Compound & Symmetry & System & Theory & Strain-induced change in total energy [meV atom⁻¹] & τ [GPa] \\
\hline
ZnAgCuGeS$_4$ & I$\bar{4}$, tetragonal & [110], [001] shear strain component = +3.38% & DFT (r2SCAN) & 2.587 & 1.230 \\